Computed values

| formula | symmetry | case | theory | remark | substitution energy E_sub [eV] |
|---|---|---|---|---|---|
| D011 nickel trialuminide | - | Mn substituting for Ni, substituted fraction x = 1/8 | PET-OMat-S (machine-learned potential) | - | 0.8 |
| hexagonal yttrium indium oxide | P63cm, #185 | Au substituting for In, substituted fraction x = 1/6 | r2SCAN+rVV10 | - | 5.0 |
| ordered In0.25Ga0.75Te0.25Se0.75 | P3m1, #156 | I substituting for Te, substituted fraction x = 1/4 | r2SCAN+rVV10 | doubtful: it includes the strain energy of another functional's geometry | 0.7 |
| L10 PtCo | P4/mmm, #123 | Zr substituting for Co, substituted fraction x = 1/16 | hybrid DFT (HSE06) | doubtful: it includes the strain energy of another functional's geometry | -3.0 |
| Pt3RhCa2Si4 | C222, #21 | Sr substituting for Ca, substituted fraction x = 1/6 | hybrid DFT (HSE06) | - | 0.4 |
| GaZnAu2Sr | I-4m2, #119 | Cd substituting for Ga, substituted fraction x = 1/5 | DFT-PBEsol | - | 0.4 |
| ZnAuTi4C2 | P-6m2, #187 | Sn substituting for Zn, substituted fraction x = 1/4 | hybrid DFT (HSE06) | - | -1.4 |
| Al2Ga4PAs5 | R3, #146 | N substituting for P, substituted fraction x = 1/4 | DFT-PBEsol | - | 1.0 |